First-principles data

formula  symmetry  case  functional  remark  result
gas-phase reaction AlF$_3$ + PH$_3$ → Al(PH$_2$)F$_2$ + HF  -  -  transition-state theory with Eckart tunneling on CCSD(T)//ωB97X-D3(BJ)  the same calculation in ωB97M-V missed its lab check on rates  log10 k at 100 °C (high-pressure limit, k in cm³ molecule⁻¹ s⁻¹) -27.4; log10 k at 200 °C (high-pressure limit, k in cm³ molecule⁻¹ s⁻¹) -24.3; log10 k at 300 °C (high-pressure limit, k in cm³ molecule⁻¹ s⁻¹) -22.2; log10 k at 400 °C (high-pressure limit, k in cm³ molecule⁻¹ s⁻¹) -20.7
α-Al$_2$O$_3$  R$\bar{3}$c  Zn dopant on an Al site complexed with an Y dopant on an Al site, ground-state configuration in each charge state  HSE06 hybrid DFT  not checked against measurements  minimum principal component of the elastic dipole tensor, charge state -1, Fermi level at the valence band maximum (positive for expansion) 20.6 eV; elastic dipole P$_{mid}$ (intermediate eigenvalue, positive for outward expansion of the crystal), charge -1, E$_F$ = VBM 35.2 eV; maximum eigenvalue of the elastic dipole tensor P$_{ij}$ for q = -1 and E$_F$ = E$_{VBM}$ (positive = expansive) 39.4 eV
cubic RhAl  Pm$\bar{3}$m  vacancy-assisted Mn migration, on the Rh sublattice, in a pair with one Rh vacancy  RPBE on r²SCAN geometries  the same calculation in r2SCAN missed its lab check; an upper bound  diffusion activation energy at constant vacancy concentration 3.10 eV
trigonal Ni$_2$Al$_3$  P$\bar{3}$m1  Zn dopant on a Ni site, Δμ$_i$ ≤ 0 and vacancy E$_f$ ≥ 0 as the only bounds on the rich limits, no limits from other compounds  RPBE on r²SCAN geometries  not checked against measurements  defect formation energy of dissolved Zn, Ni-rich chemical potentials, bulk Zn reference 1.40 eV; defect formation energy of dissolved Zn, Al-rich chemical potentials, bulk Zn reference -0.09 eV
rutile SnO$_2$(110) hydroxylated to 4.7 terminal OH and 4.7 bridging OH per nm²  -  N atom (in H3N2; bonded to H and N, and to Sn of the surface; accepting 2 H bonds from O) of the adsorbed product of the step OH* + N2H4 → NHNH2* + H2O, areal coverage of 0.78 per square nanometer  PBEsol ΔSCF on r²SCAN+rVV10 geometries  its lab check passed, but had no case like this; the product may have lower forms  BE(N 1s) relative to E$_{vac}$ of the surface prior to adsorption (single-line experimental calibration) 404.10 eV
OH⁻-induced splitting of Ga(OH)$_2$(H$_2$O)-AsH$_2$ (GaAs model cluster) at its Ga–As bond under aqueous conditions  -  2 more waters included explicitly, 1 mol dm⁻³ etchant, proceeds by hydrolysis  LC-ωPBE-D3(BJ)/SMD//B3LYP-D4  this method missed its lab check; the change with temperature is unreliable; the metal has fewer neighbors than in many solids, so may react far more easily than its film; the metal may hold too few waters; ωB97M-V's barriers on metals are below measured ones  log10 of the per-bond transition state theory rate in s⁻¹ at 80 °C in 1 M etchant -0.7
CoSi$_2$(111)/wurtzite AlN(000$\bar{1}$) coincidence interface with Si and N terminations respectively, Cu on a Si site  -  solute at its lowest-energy site, one per 1.10 nm², with AlN strained 0.7% and 0.7% to fit a 9:13 surface-cell match at 13.9° rotation  r2SCAN meta-GGA  an idealized interface, with no sites tried inside the AlN  d$_{min}$(Cu-Si) at the Cu solute 2.32 Å; d$_{min}$(Cu-N) at the Cu solute 2.35 Å; d$_{min}$(Cu-Co) at the Cu solute 2.51 Å; d$_{min}$(Cu-Al) at the Cu solute 2.76 Å; Bader charge on the Cu solute atom 0.10 e; Hirshfeld magnetic moment of the Cu solute 0.00 μ_B
cubic GaAs  -  O dopant on an As site complexed with a Ga-on-As antisite, charge 0, spin 1/2, about C1 symmetry, nucleus: Ga with 3 As at 2.44 to 2.49 Å and 1 Ga at 2.50 Å, 2.5 Å from the atom with the most spin  r²SCAN on HSE06 geometries  -  integrated spin magnetization in the atom's Voronoi volume 0.180 electrons